Calculated properties

compound, system, method, remark, relative contribution of the named vibration to the band [%]
(101) surface of α-cristobalite SiO2 with 4.9 Q³ silanols/nm², "band of the torsion of CH3 bonded to N (mixed with the skeletal bend at Hf bonded to three N and O; rock of CH3 bonded to N; 2 modes per cell) at the reacting site after the step Zn-O-H* + Hf(NMe2)4 → Zn-O-Hf(NMe2)3* + HNMe2 (earlier: ZnMe2 binds at O-H and loses Me as CH4, then H2O replaces the grafted group's Me with OH, releasing CH4), 1.6 nm² surface cell", r²SCAN+rVV10, the product may have lower forms, 59